DFT results

With PBE0-D3(BJ)/SMD//B3LYP-D4 with no outer waters, we obtain for the aqueous conversion of [Sn(SO4)(OH)(H2O)2]⁻ (distorted seesaw, singlet, ligand bound by 1 sulfuryl O) to [Sn(SO4)(OH)(H2O)]⁻ (trigonal pyramidal, singlet, ligand bound by 1 sulfuryl O) (balanced by liquid water; ligand, in any protonation state: sulfate) (remark: not checked against measurements) a standard free energy change ΔG° at 25 °C of -12.8 kJ mol⁻¹.